crystal	symmetry	functional	bulk elastic modulus [GPa]
Rb2TlGaSn4	Cc	r²SCAN	30
Y2BiO2	I4/mmm	r²SCAN	76